Computed values

We ran DFT-PBEsol on MgBeCd₂Te₄ (space group Cm, no. 8) and found that its lowest zone-center optical phonon frequency (negative if imaginary) is 30.85 cm-1.
When Hf₂TaMoSi₂ (space group Pmc2₁, no. 26) is calculated with SevenNet-l3i5 (machine-learned potential), the lowest zone-center optical phonon frequency (negative if imaginary) is 69.80 cm-1.
We ran DFT-PBEsol on La4Cu2O (space group I4/mmm) and found that its lowest zone-center optical phonon frequency (negative if imaginary) is 46.69 cm-1.
We ran MACE-MPA-0+D3(BJ) (machine-learned potential) on SnGeBi₄Te₈ (space group Cm, no. 8) and found that its lowest zone-center optical phonon frequency (negative if imaginary) is 35.60 cm-1.
When SrCa2Te3 (space group P-3m1) is calculated with PET-OMAD-S (machine-learned potential), the lowest zone-center optical phonon frequency (negative if imaginary) is 68.22 cm-1.
We ran MACE-MPA-0 (machine-learned potential) on Lu₂O₂Se (space group P6₃/mmc, no. 194) and found that its lowest zone-center optical phonon frequency (negative if imaginary) is 51.52 cm-1.
We ran DFT-PBEsol on FeCo₄Ni₈ (space group C2/m, no. 12) and found that its lowest zone-center optical phonon frequency (negative if imaginary) is 104.0 cm-1.
When RhPdAs (space group P4/nmm, no. 129) is calculated with DFT-PBEsol, the lowest zone-center optical phonon frequency (negative if imaginary) is 61.61 cm-1.
When SrPdAgAs₂ (space group P4/nmm, no. 129) is calculated with PET-OMat-S (machine-learned potential), the lowest zone-center optical phonon frequency (negative if imaginary) is 50.08 cm-1.
We ran MACE-MPA-0 (machine-learned potential) on V₂CoNi₂Si₄ (space group I4mm, no. 107) and found that its lowest zone-center optical phonon frequency (negative if imaginary) is 78.83 cm-1.
When HfPd5In4 (space group P4/mmm) is calculated with PET-OMat-S (machine-learned potential), the lowest zone-center optical phonon frequency (negative if imaginary) is 32.49 cm-1.
When BaRh₂Zn₂ (space group I4/mmm, no. 139) is calculated with PET-OMat-S (machine-learned potential), the lowest zone-center optical phonon frequency (negative if imaginary) is 25.77 cm-1.
When YPtSn (space group P-62m) is calculated with DFT-PBEsol, the lowest zone-center optical phonon frequency (negative if imaginary) is 79.82 cm-1.
We ran PET-OMAD-S (machine-learned potential) on Mo2PtC (space group P-3m1) and found that its lowest zone-center optical phonon frequency (negative if imaginary) is 91.40 cm-1.
When LaIrAs₂ (space group R3̄m, no. 166) is calculated with DFT-PBEsol, the lowest zone-center optical phonon frequency (negative if imaginary) is 101.8 cm-1.
When Sc₄SnC₂Se (space group P6̄m2, no. 187) is calculated with PET-MAD-S 1.6 (machine-learned potential), the lowest zone-center optical phonon frequency (negative if imaginary) is 53.99 cm-1.
When Mg₄GaSn₅ (space group P4/mmm, no. 123) is calculated with PET-OMat-S (machine-learned potential), the lowest zone-center optical phonon frequency (negative if imaginary) is 16.01 cm-1.
We ran DFT-PBEsol on CrPtNi₃ (space group C2/m, no. 12) and found that its lowest zone-center optical phonon frequency (negative if imaginary) is 96.32 cm-1.
We ran EAM (force field) on CoNiCu4 (space group Cm) and found that its lowest zone-center optical phonon frequency (negative if imaginary) is 106.3 cm-1.
We ran DFT-PBEsol on Rb2OsF6 (space group Fm-3m) and found that its lowest zone-center optical phonon frequency (negative if imaginary) is 33.90 cm-1.
We ran DFT-PBEsol on Y₂CoZn (space group P4/mmm, no. 123) and found that its lowest zone-center optical phonon frequency (negative if imaginary) is 95.29 cm-1.
We ran MACE-MPA-0 (machine-learned potential) on CoCu₂Al₄ (space group C2/m, no. 12) and found that its lowest zone-center optical phonon frequency (negative if imaginary) is 79.76 cm-1.
We ran DFT-PBEsol on YHfCoAs2 (space group P63mc) and found that its lowest zone-center optical phonon frequency (negative if imaginary) is 63.27 cm-1.
When RuCo₂Cu (space group I4̄m2, no. 119) is calculated with MACE-MPA-0 (machine-learned potential), the lowest zone-center optical phonon frequency (negative if imaginary) is 163.5 cm-1.